Computed values

| Formula | Space group | Case | Theory | Remark | Result |
|---|---|---|---|---|---|
| zinc-blende BP | F-43m | Sn on P's site, charge -1, no free-carrier scattering, 1e20 defects/cm³ | PBEsol (partly with r²SCAN force constants) + T-matrix and Boltzmann transport | the same calculation in r2SCAN missed its lab check on dopants that give free carriers | phonon thermal conductivity at 200 K 225 W m-1 K-1; phonon thermal conductivity at 400 K 117 W m-1 K-1; phonon thermal conductivity at 600 K 84.3 W m-1 K-1 |
| unsupported 8-cation-layer (101) slab cleaved from ferroelectric o-HfO2 (Pca21) | - | polar c axis, 1×2 supercell, 3 F⁻ adsorbed on the positive surface and as many O replaced by F on the negative surface per 73 Å² cell | LDA on r²SCAN+rVV10 geometries | not checked against measurements; includes the effect of the field from its faces' net charge | surface excess energy per unit area, averaged over the top and bottom surfaces and referenced to the crystal and free HF and H2O at 0 K 1.044 J m-2; formation energy relative to bulk monoclinic P21/c and gas-phase HF and H2O at 0 K 345.0 meV per cation; energy of reaction of HF with the clean slab to give surface charges and H2O, per charge pair (negative if downhill) -3.521 eV |
| reactant complex for WCl5 + SiH3NHSiH3 → W(N(SiH3)2)Cl4 + HCl in the gas phase | - | doublet; second reactant: a molecular model of an imide bridge; surface modeled: silicon nitride | ωB97X-D3(BJ) | - | S_rel (298 K, 1 bar, separated reactants as zero) -197.1 J/(mol K); Hirshfeld charge of the first reactant fragment -0.12 e; net unpaired spin population on the atoms from the first reactant 0.97 |
| β-gallium oxide | C2/m | nitrogen–carbon defect pair (NO–CO), lowest-energy configuration for each charge state | HSE06 | not checked against measurements | (3+/1+) defect level above the top of the valence band 2.42 eV; pressure coefficient of ε(+3/+1) − EV -12 meV/GPa; ∂(E_CBM − ε(+3/+1))/∂P 59 meV/GPa |
| aqueous conversion of [NiF4(H2O)2]²⁻ (distorted octahedral, triplet) to [NiF4(H2O)]²⁻ (square pyramidal, triplet) | - | balanced with H2O(l) | LC-ωPBE-D3(BJ)/SMD//B3LYP-D4 with no outer waters | not checked against measurements; a species may have a lower form | standard ΔG at 25 °C -2.9 kJ/mol |
| free-standing (100) slab of tetragonal (P42/nmc) Hf0.5Zr0.5O2 with 6 cation layers | - | clean slab, Hf and Zr on alternating planes, indexed to a 3.6 × 3.6 × 5.2 Å bulk cell | HSE06 on r²SCAN+rVV10 geometries | not checked against measurements; the film left that phase as it relaxed, and what it became depends on the search | surface excess energy per unit area relative to the parent crystal, averaged over both sides 1.139 J m-2; ΔE_tot w.r.t. the bulk P21/c phase 563.8 meV per cation; abs. face-to-face vacuum-level offset 0.00 eV |
| thermal atomic layer deposition of Ir on Ir(211) from Ir(acac)(CO)2 and NH3, with the metal precursor dosed first | - | doses: 10 Pa for 2 s then 100 Pa for 10 s, with 5 s purges, acac: acetylacetonate | a mean-field microkinetic model on optB88-vdW//rev-vdW-DF2 (worse than guessing on published processes) | this model missed its lab check; every site acts as a step edge in the model; the precursor already loosens a ligand as it lands; the model has no sink for the precursor's carbon, so any that stays limits growth; no sign that the precursor is stable | top of the ALD temperature window over a 50 to 400 °C sweep 275 °C |
| single Rh atom on freestanding 1T-ZrS2 monolayer with two S vacancies at nearest sites on opposite faces | - | where the adatom comes to rest | r²SCAN+rVV10 | - | net Bader charge of Rh -1.01 e; nearest-neighbor Rh–Zr distance 2.54 angstrom |
| bare NiAl(110) | - | reacted SiHCl3 (split into Cl2HSi (on Ni) and Cl (on Al and Ni)), coverage 1.08 per nm² | r²SCAN on r²SCAN+rVV10 geometries | other products may be lower | electron work function (EWF) with adsorbate 4.86 eV |
| amorphous Si3N4 with 4.3 NH2 and 4.3 NH per nm² | - | reaction N-H* + HfCp2Cl2 → N-Hf(C5H5)2Cl* + HCl (HfCp2Cl2 = dichlorobis(cyclopentadienyl)hafnium) at a full inhibitor layer of acetic acid (bound by AcOH + NH2* → C2H3O2* + NH3; 4.3 per nm²), less one molecule per cell,, 1.16 nm² cell | rev-vdW-DF2//r²SCAN+rVV10 | not checked against measurements; a spectator ligand has slipped on or left its metal; its edge-sharing tetrahedra may be unusually reactive; one patch of a glass that a learned potential made; the slab has a lower form | adsorbed-product state energy with respect to the isolated reactants 1.87 eV |
| Ru(acac)3 on hydroxylated α-Al2O3(0001) (15.3 bridging OH/nm²) | - | intact molecule, surface coverage 0.73 nm^-2 | ωB97M-V//r²SCAN+rVV10 | not checked against measurements | electronic adsorption energy ΔE_ads, exothermic negative -1.17 eV |
| gaseous SiMe(vinyl)⁻ | - | doublet, anion of: methyl(vinyl)silicon | ωB97X-D3(BJ) | - | ZPE correction 2.094 eV |
| 4H-silicon carbide | - | oxygen–nitrogen defect pair (O_i–N_i), 4H polytype, charge 0, spin 1/2, about Cs symmetry, nucleus: N with 1 C at 1.35 Å and 2 Si at 1.72 to 1.83 Å, part of the defect and with the most spin | HSE06 | this charge is never the stable one | Np↑ − Np↓ in the atom's PAW sphere 0.254 electrons |
| α-quartz SiO2 | P3221 | C on Si's site, charge 0, atom: Si with 4 O at 1.62 to 1.64 Å, 2.9 Å from the defect | PBEsol ΔSCF on r²SCAN geometries | such values missed their lab check; the frozen core may make Si's shifts 10 to 20% too large | Si 2p XPS chemical shift relative to the defect-free host 0.23 eV |
| amorphous mixed oxide of indium, gallium and zinc in the atomic proportions 1:3:2 | - | O atom (bonded to 1 In, 1 Ga and 1 Zn at 1.84 to 2.16 Å), pristine structure from quench run 2 | HSE06 on r²SCAN geometries | such values missed their lab check; a learned potential made the glass | NQCC C_Q for ¹⁷O 5.50 MHz |
| cleavage of adsorbed SiCl3N(C(CH3)(NCH3))(CH3) into surface-bound N,N'-dimethylacetamidinate and SiCl3 on the nickel-terminated (100) face of delta-Ni2Si (axes chosen so that b < a < c) | - | Me-amd: N,N'-dimethylacetamidinate | RPBE//rev-vdW-DF2 | a lower, chelated state may have been missed; DFT didn't follow the whole path; further bonds break past the saddle; the reactant is unbound in this method, so this means little | activation energy from the adsorbed reactant 0.73 eV |